Computed values

[PET-OMAD-S (machine-learned potential)] orthorhombic Ga2Al2As3Sb (Cmm2, #35): E_f = -0.28 eV atom⁻¹
[SCAN+rVV10] tetragonal SrAu2P (I-4m2, #119) (remark: doubtful: it includes the strain energy of another functional's geometry): E_f = -0.82 eV atom⁻¹
[SevenNet-l3i5 (machine-learned potential)] orthorhombic NiPtCuAl (Pmmm, #47): E_f = -0.56 eV atom⁻¹
[rSCAN] CaPdAg4 (F-43m) (remark: doubtful: it includes the strain energy of another functional's geometry): E_f = -0.19 eV atom⁻¹
[rev-vdW-DF2] monoclinic Hf2TiSeS5 (Cm, #8) (remark: doubtful: it includes the strain energy of another functional's geometry): E_f = -1.65 eV atom⁻¹
[OFR2] cubic CuRh2Al (Fm-3m, #225): E_f = -0.51 eV atom⁻¹
[rVV10] tetragonal YZr2Al (P4/mmm, #123): E_f = -0.18 eV atom⁻¹
[DFT-PBEsol] cubic HfAuZn2 (F-43m, #216): E_f = -0.31 eV atom⁻¹
[optB86b-vdW] tetragonal KNaIn2Si2 (P4mm, #99): E_f = 0.03 eV atom⁻¹
[rVV10] trigonal AlPSnS (P3m1, #156): E_f = -0.45 eV atom⁻¹
[DFT-PBEsol] tetragonal CaAuNiGe2 (I-4m2, #119): E_f = -0.47 eV atom⁻¹
[PET-OMat-S (machine-learned potential)] tetragonal Au8Sn (I4/mmm, #139): E_f = -0.03 eV atom⁻¹
[PET-OMAD-S (machine-learned potential)] trigonal SrCa2Sb2 (P-3m1, #164): E_f = -1.04 eV atom⁻¹
[r2SCAN+D3(BJ)] Mg2WCu3 (P4/mmm): E_f = 0.14 eV atom⁻¹
[PET-OMAD-S (machine-learned potential)] hexagonal YRuZn (P-6m2, #187): E_f = -0.22 eV atom⁻¹
[RPA@r2SCAN] rhombohedral KNCO (R3m, #160): E_f = -1.05 eV atom⁻¹